Simulation summary

With r²SCAN+U, we obtain for orthorhombic CoFrO2 [No. 63] a shortest Co–O distance of 1.83 Å and a shortest Fr–O distance of 3.03 Å.
With DFT-r2SCAN, we obtain for triclinic SnGa2In5 [No. 2] a distance between nearest gallium atoms of 2.75 Å, a shortest In–Ga distance of 2.82 Å, a shortest In–Sn distance of 3.01 Å and a distance between nearest indium atoms of 3.15 Å.